a parallel bilayer of GaSe in AbbA BccB stacking, at -2% biaxial strain, sites lettered from the bottom, anions in capitals by HSE06-D3(BJ) on r²SCAN+rVV10 geometries (remark: not checked against measurements) -> electrostatic potential step (vacuum above minus below) -15.6 mV
AbC CbA-stacked ZrSSe/PtSe2 heterobilayer with ZrSSe on top, ordered Se-Zr-S from the bottom, sites lettered from the bottom, anions in capitals, strained to a common lattice by HSE06-D3(BJ) on r²SCAN+rVV10 geometries (remark: not checked against measurements) -> electrostatic potential step (vacuum above minus below) -61.3 mV
a bilayer of ZrSSe (S-Zr-Se from the bottom) on SnSe2 in AbC BcA stacking, sites lettered from the bottom, anions in capitals, strained to a common lattice by rev-vdW-DF2 (remark: not checked against measurements) -> electrostatic potential step (vacuum above minus below) -10.4 mV, interlayer shear mode of rigid layers 11.0 cm-1, interlayer breathing mode of rigid layers 29.5 cm-1
PtSSe stacked AbC BaC on a HfS2 layer, its S side down and Se side up (S-Pt-Se), sites lettered from the bottom, anions in capitals, strained to a common lattice by optB86b-vdW (remark: not checked against measurements) -> electrostatic potential step (vacuum above minus below) 510.4 mV, interlayer shear mode of rigid layers 14.3 cm-1, interlayer breathing mode of rigid layers 28.1 cm-1